Simulation summary

amorphous form of ZrF4, reaction Zr* + 4 F* + 2 SiH4(g) → Zr vacancy + ZrH2F2(g) + 2 SiH3F(g) at a top Zr atom (originally bonded to 6 F), cell area 1.39 nm² / r2SCAN+rVV10 (remark: this method missed its lab check on which materials etch; one site of one small amorphous model) / overall reaction energy per removed atom: 5.29 eV
H-passivated Si(100)-2×1 surface made up of H–Si–Si–H dimers, band of the B-B stretch of BH2 bonded to B (mixed with the skeletal bend at Si bonded to B and three Si; one mode per cell) at the reacting site after the step Si-H* + B2H6 → Si-B2H5* + H2, simulation cell of 1.2 nm² / DFT-PBEsol (remark: the product may have lower forms) / mean length of the bonds involved in the stretch: 1.751 angstrom